{"formula": "Pr2Ru2Al2C", "sg": "C2/m", "xc": "DFT (PBEsol)", "density of states within about 0.2 eV of the Fermi level [states/eV per atom]": 2.204, "spin polarisation near the Fermi level [%]": 71.82, "largest spin moment on one atom [μB]": 1.941}
{"formula": "CaSc2HfO6", "sg": "P4/mmm", "xc": "DFT (PBEsol)", "mean electron effective mass [m_e]": 0.58}